* trigonal F$_{6}$InMnV [P312, No. 149], uniaxial strain ε = -2.4% along [11$\bar{2}$0]: DFT-HSE06 calculated electronic band gap 3.1 eV
* pseudowollastonite-type O$_{3}$SiSr, uniaxial strain ε = +2.4% along [010]: DFT (LDA) calculated minimum vertical band gap 4.631 eV
* cubic OPt$_{3}$Zr [Pm$\bar{3}$m, No. 221]: DFT (LDA) calculated electronic band gap 0.0 eV
* NbPd2 [Immm], at 3 GPa: SevenNet-l3i5 (machine-learned potential) V/N 16 Å3/atom
* tetragonal Al$_{2}$Au$_{5}$Y [I4/mmm, No. 139], in the unit cell of YPd$_{5}$Al$_{2}$: SG4 density of states N(E) averaged over approximately E$_{F}$ ± 0.2 eV 0.397 states/eV per atom
* B2 NpSe: PBEsol+D3(BJ) V/N 20 Å3/atom
* hexagonal CGaHfNb [P$\bar{6}$m2, No. 187]: PET-OMat-S (machine-learned potential) V/N 16 Å3/atom
* double perovskite CoFeLa$_{2}$O$_{6}$ [R$\bar{3}$, No. 148], [0001] axis strained by -2.25%, remaining dimensions unchanged: DFT-r2SCAN total magnetic moment per atom 0.5 μB per atom
* tetragonal Al$_{4}$Co$_{3}$Cu [P4/mmm, No. 123]: AM05 density of states N(E) averaged over approximately E$_{F}$ ± 0.2 eV 0.391 states/eV per atom
* perovskite-type Mn4C [Pm-3m]: DFT-r2SCAN (remark: doubtful; without LO-TO splitting) top zone-centre optical mode 623 cm⁻¹
* rhombohedral C$_{2}$OPZr$_{4}$ [R$\bar{3}$m, No. 166]: SevenNet-l3i5 (machine-learned potential) (remark: without LO-TO splitting) top zone-centre optical mode 499 cm⁻¹
* CsScZnF6 [P312]: DFT-PBEsol unit-cell parameter a 5.488 Å, c 6.359 Å, density 3.576 g/cm³, average nearest-neighbour interatomic distance 2.131 Å